{"compound": "GeBiSbS4", "space_group": "I-4m2", "method": "PET-MAD-S 1.6 (machine-learned potential)", "volume per atom [Å³/atom]": 23.9}
{"compound": "Pb2SnGe", "space_group": "P-4m2", "system": "-3% uniaxial strain along [110]", "method": "DFT-PBEsol", "volume per atom [Å³/atom]": 34.5}